[DFT-PBE] tantalum oxide (Ta10O7) (space group I4/mmm): mass density = 13.92 g/cm^3, atomisation energy per atom = 7.66 eV atom⁻¹, total DOS at the Fermi energy = 0.39 per eV per atom
[DFT-r2SCAN] tantalum beryllium arsenide (TaBeAs) (space group Pnma): atomic volume = 14 Å³ per atom